According to r2SCAN+rVV10, C₁₁H₁₆N₄O₂S in P1̄ has a hole mass (at 17° from the normal to the ab plane) of 4.6 m_e, a hole mass (at 17° from b) of 7.2 m_e and a hole mass (at 7° from the normal to the bc plane) of 46 m_e.
According to r2SCAN+rVV10, AgW₂O₂F₉ in P2/c has a hole mass (along a) of 28 m_e and a hole mass (along b) of 30 m_e.
According to r2SCAN+U, Na₂CdMnCl₆ in R3 has a hole mass (in the ab plane) of 1.8 m_e and a hole mass (along c) of 1.3 m_e.
According to DFT (r2SCAN), K3Mg(CO3)(PO4) in Pmmn has a hole mass (along a) of 4.8 m_e, a hole mass (along c) of 6.9 m_e and a hole mass (along b) of 21 m_e.
According to DFT (r2SCAN), SrLa₂TiN₄ in Cmcm has a hole mass (along a) of 1.1 m_e, a hole mass (along c) of 2.5 m_e and a hole mass (along b) of 30 m_e.
According to r2SCAN+rVV10, K₃HoBr₆ in P2₁/c has a hole mass (at 2° from the normal to the ab plane) of 7.6 m_e, a hole mass (along b) of 24 m_e and a hole mass (at 2° from a) of 29 m_e.
According to r2SCAN+U, BaCeO₂Cl in P4mm has a hole mass (in the ab plane) of 36 m_e.
At the DFT (r2SCAN) level, MgInAlF₆ in P312 shows a hole mass (in the ab plane) of 2.1 m_e and a hole mass (along c) of 1.4 m_e.
At the r2SCAN+rVV10 level, RbAuPo₂ in P4/mbm shows a hole mass (in the ab plane) of 0.65 m_e and a hole mass (along c) of 6.6 m_e.
According to r2SCAN+rVV10, CsCuTiSe3 in P21/m has a hole mass (along b) of 0.31 m_e, a hole mass (along c) of 1.1 m_e and a hole mass (normal to the bc plane) of 38 m_e.
At the DFT (r2SCAN) level, LiPaNS in R-3m shows a hole mass (in the ab plane) of 7.1 m_e and a hole mass (along c) of 23 m_e.
At the DFT (r2SCAN) level, AuGeTeO6 in C2/c shows a hole mass (normal to the ab plane) of 1.3 m_e, a hole mass (along b) of 2.2 m_e and a hole mass (along a) of 2.6 m_e.
According to r2SCAN+rVV10, PdPaBr₆ in C2/m has a hole mass (along c) of 1.4 m_e and a hole mass (along b) of 11 m_e.
According to r2SCAN+U, MgMn2(PO4)2 in C2/c has a hole mass (along c) of 2.9 m_e and a hole mass (normal to the bc plane) of 36 m_e.
According to DFT (r2SCAN), ferroelectric SrBi₂Ta₂O₉ has a hole mass (along b) of 2.9 m_e, a hole mass (along c) of 3.5 m_e and a hole mass (along a) of 6.9 m_e.
According to r2SCAN+rVV10, C₉H₁₇NO₂ in P1̄ has a hole mass (at 20° from [1−10]) of 5.2 m_e and a hole mass (at 19° from b) of 11 m_e.
According to r2SCAN+rVV10, C₇H₆N₆O₆ in P1̄ has a hole mass (at 16° from [111]) of 5.5 m_e, a hole mass (at 7° from [10−1]) of 24 m_e and a hole mass (at 10° from b) of 49 m_e.
At the DFT (r2SCAN) level, GdCuO₃ in Pnma shows a hole mass (along b) of 2.7 m_e, a hole mass (along c) of 2.8 m_e and a hole mass (along a) of 4.5 m_e.
At the r2SCAN+rVV10 level, NaI·2H2O in P-1 shows a hole mass (along [101]) of 1.6 m_e and a hole mass (at 19° from [011]) of 37 m_e.
According to r2SCAN+rVV10, C₁₉H₁₄N₂ in P1̄ has a hole mass (at 5° from b) of 1.9 m_e and a hole mass (at 15° from [10−1]) of 13 m_e.
According to r2SCAN+U, NaMgVCl₆ in P3̄1c has a hole mass (in the ab plane) of 4.2 m_e and a hole mass (along c) of 38 m_e.
According to r2SCAN+U, RbBa2Cr2F11 in I4/mmm has a hole mass (in the ab plane) of 31 m_e.
According to DFT (r2SCAN), Rb2BeO2 in P21/c has a hole mass (along a) of 3.7 m_e and a hole mass (along b) of 13 m_e.
At the DFT (r2SCAN) level, La₂CuTiO₆ in P2₁/c shows a hole mass (along a) of 0.81 m_e and a hole mass (along b) of 0.98 m_e.